## Sn<sub>3</sub>Ge<sub>3</sub>Se<sub>2</sub>STe<sub>3</sub> [Cm]
DFT (LDA) results
energy of mixing ΔE<sub>mix</sub> (reference states: SnGeSeTe and SnGeSTe, both in space group R3m): 2.184 meV atom⁻¹